Calculated properties

compound, theory, Ru-I distance (new bond in the first product) [Å], Ru-I Mayer bond order (new bond in the first product), Hirshfeld charge on the Ru in the first product [e], Si-F distance (new bond in the second product) [Å], Si-F Mayer bond order (new bond in the second product), Hirshfeld charge on the Si in the second product [e]
homogeneous gas reaction in which RuOF₄ and SiH₂I₂ swap ligands to yield RuOF₃I and SiH₂FI, ωB97X-D3(BJ), 2.52, 1.15, 0.83, 1.60, 1.11, 0.39